Simulation summary

HSE06 on r2SCAN+rVV10 geometries run on zinc blende AlN with B on 8.33% of the cation sites, stress-free, one quasi-random Al44B4N48 cell (remark: not checked against measurements) finished: VBM relative to wurtzite, aligned at the anions = -0.14 eV, conduction band minimum relative to that of the wurtzite phase, anion-aligned = -1.41 eV
HSE06 on r2SCAN geometries run on amorphous In2O3, O atom (bonded to 3 In; to 4 In without the defect; 2.04 Å from the defect) at interstitial H (charge -1; as a hydroxyl; nearest metals In at 2.6 Å, In at 2.7 Å, In at 3.0 Å, In at 3.1 Å and In at 3.2 Å) (remark: such values missed their lab check; a learned potential made the glass; it may ionize in a larger cell; metals trap two of the electrons, and in HSE06 such forms are almost never as stable as charge +1; includes a lasting rearrangement of the glass) finished: C_Q (e²qQ/h) of ¹⁷O = 3.48 MHz
r2SCAN ΔSCF run on monoclinic IGZO (P2/m, no. 10), missing indium atom neighboring silicon replacing gallium (v_In–Si_Ga), Ga and Zn ordered in rows, charge -2, on the In site with 6 O at 2.15 to 2.21 Å, atom: O with 1 Zn at 1.89 Å and 2 In at 2.05 to 2.06 Å, 2.4 Å from the defect (remark: such values missed their lab check) finished: ΔEB(O 1s) relative to the same site in the perfect lattice = -1.52 eV, O 1s core-level binding energy shift relative to the average over O sites in the perfect crystal = -1.75 eV, initial-state O 1s binding-energy shift with respect to the corresponding site in the pristine crystal = -1.66 eV, final-state relaxation contribution to the O 1s BE shift from the perfect-lattice value at the same site = 0.14 eV
HSE06-D3(BJ)//r2SCAN+rVV10 run on unpassivated, adsorbate-free p(2x2) Si₀.₅Ge₀.₅(100) with buckled surface dimers, reaction Si2H6 → SiH3* + SiH3*, 1.22 nm² cell (remark: r2SCAN+rVV10 missed its lab check on barriers; a lower path may exist; one random arrangement of the alloy) finished: barrier height measured from the adsorbed state = 0.82 eV, apparent barrier (transition state vs. separated reactants) = 0.00 eV
r²SCAN run on amorphous ternary oxide containing indium and zinc in a mole ratio of 5 to 1, In atom (bonded to 5 O; 3.48 Å from the defect) at interstitial H (charge +1; as a hydroxyl; nearest metals In at 2.6 Å, In at 2.7 Å, In at 2.7 Å, In at 2.8 Å and In at 3.0 Å) (remark: not checked against measurements; a learned potential made the glass; without the cell's charged background, about 0.2 eV higher per unit of positive charge; with the core hole its sign may differ) finished: In 1s BE shift (initial state only) vs. mean In BE of the defect-free film = 0.53 eV, In 1s binding energy shift without final-state effects, relative to the same atom in the absence of the defect = -0.05 eV
rev-vdW-DF2 run on CCHCHCHC* → CCHCHCC* + H* on Cu(111) (remark: a much lower path may exist) finished: C-H separation at the saddle point for the dissociating bond = 1.47 angstrom, rigid-slab imaginary frequency at the first-order saddle point, given as a positive number = 964 cm-1, net Bader charge on the adsorbate in the activated complex = -1.12 e, ΔE_ZPE‡ for the forward reaction = -0.22 eV
scalar-relativistic r2SCAN run on zinc–selenium neutral-atom pair in isolation, lowest electronic state found finished: HOMO level at 0.6 Å separation = -2.50 eV, HOMO level at 0.7 Å separation = -2.33 eV, HOMO level at 0.8 Å separation = -6.14 eV, HOMO level at 0.9 Å separation = -6.86 eV, HOMO level at 1 Å separation = -7.22 eV, HOMO level at 1.1 Å separation = -7.50 eV
r2SCAN with a full core hole run on In-Ga-Zn oxide (amorphous, 10:1:1 metal atomic ratio), O atom (neighbours In at 2.04 Å (which has 5 O), In at 2.08 Å (6 O), In at 2.09 Å (5 O)), defect-free, quenched sample 4, 1 eV broadening, energy scale calibrated to ZnO's measured peak (remark: not checked against measurements; a learned potential made the glass) finished: peak absorption cross section at the oxygen K edge (1st peak out of 5) = 0.91 Mb, O K-edge XAS peak cross-section (peak 2 of 5) = 0.59 Mb, O K-edge NEXAFS cross section at the 3rd of 5 maxima = 0.71 Mb, photoabsorption cross-section σ at O K-edge peak 4 of 5 = 0.68 Mb, photoabsorption cross-section σ at O K-edge peak 5 of 5 = 0.44 Mb
transition-state theory on ωB97M-V//r2SCAN+rVV10 run on amorphous Si3N4 with 4.3 NH2 and 4.3 NH per nm², reaction [C4H10O3Si]H* + MoO2Cl2 → [C4H10O3Si]MoO2Cl* + HCl at a full inhibitor layer of butyltrihydroxysilane (bound by Si(nBu)(OH)3 + NH2* → SiC4H11O3* + NH3; 3.4 per nm²), 1.16 nm² cell, gas at 10 Pa (remark: not checked against measurements; an unconfirmed saddle; its edge-sharing tetrahedra may be unusually reactive; one patch of a glass that a learned potential made; the separated products may be too high; the slab has a lower form; with estimated vibrations) finished: log10 of the net rate per site in s⁻¹ at 250 °C, for this reaction in the absence of competing ones = -1.1, log10 of the net rate per site in s⁻¹ at 400 °C, for this reaction in the absence of competing ones = -1.1, log10 of the net rate per site in s⁻¹ at 550 °C, for this reaction in the absence of competing ones = -1.0
r²SCAN run on cubic ruthenium aluminide (Pm3̄m, no. 221), molybdenum diffusion via vacancies, on Al's site, paired with a vacancy of Al, rich limits set by the pure elements or spontaneous vacancies, ignoring other compounds (remark: this method missed its lab check; the vacancy wasn't relaxed in its final electronic state; diffusion in real samples may be far faster) finished: Ea for diffusion, equilibrium cv, Ru-rich = 6.57 eV, Ea for diffusion, equilibrium cv, Al-rich = 7.99 eV
optB88-vdW//rev-vdW-DF2 run on elementary reaction Ta(CH₃O)(NH)* + H* → Ta(NH)* + CH₃OH* on ε-TaN(101̄1) with N termination (remark: the same calculation in rev-vdW-DF2 missed its lab check; only an estimate, as no saddle converged) finished: activation energy relative to the separately adsorbed reactants = 2.69 eV
harmonic transition-state theory on r2SCAN+rVV10//rev-vdW-DF2 run on NHN* → N₂* + H* on Ru(101̄5) (remark: the same calculation in rev-vdW-DF2 missed its lab check on barriers) finished: log₁₀ of the forward rate constant kf (s⁻¹) at 200 °C = 3.2, log₁₀ of the forward rate constant kf (s⁻¹) at 300 °C = 5.0, log₁₀ of the forward rate constant kf (s⁻¹) at 400 °C = 6.2, common logarithm of the rate constant of the back reaction in s⁻¹ per site, at 300 °C and unit coverages = 1.0
TASK run on interstitial H near the interface of amorphous HfO2 on amorphous InGaZnO4, 3.3 Å into the amorphous HfO2 from interface 2, bonded to 1 O at charge +1, bonded to 1 Hf + 1 In at charge -1 (remark: one site in one model; shallow levels aren't counted) finished: stable charge state q for any EF in the a-InGaZnO₄ gap = 1 e
r2SCAN+rVV10 run on polar orthorhombic (Pca21) HfO2 with Nb on 12.5% of the cation sites and N on 6.25% of the anion sites, stress-free, one quasi-random Hf28Nb4O60N4 cell, single domain, axis 1 the long one and 3 along the polarization as counted from fluorite (remark: not checked against measurements) finished: elastic stiffness constant C44 = 95 GPa, elastic stiffness constant C55 = 96 GPa, elastic stiffness constant C66 = 139 GPa
PBE0-D3(BJ) run on gaseous [GaH2(NH2)]2 finished: dipole moment = 0.01 D, E(HOMO) = -7.83 eV, calculated HOMO-LUMO energy gap = 7.27 eV, E_ZPVE = 220.5 kJ/mol, standard molar entropy at 298 K = 338 J/(mol K), harmonic IR peak position of the most intense band = 1974 cm-1
r2SCAN+rVV10 run on bare C54-TiSi2(001), reaction Hf(NMe2)4 → C8H23HfN4* + H* (by C-H scission; Hf(NMe2)4 = tetrakis(dimethylamido)hafnium) at a full inhibitor layer of 3-hexyne (bound by hexyne → C6H9* + H*; 2.6 per nm²), 1.57 nm² cell (remark: not checked against measurements; the slab has a lower form) finished: apparent barrier (transition state vs. separated reactants) = 1.10 eV, barrier height measured from the adsorbed state = 1.78 eV, ΔE‡ shift of the TS level by the inhibitor (inhibited − uninhibited, best site on each) = 3.56 eV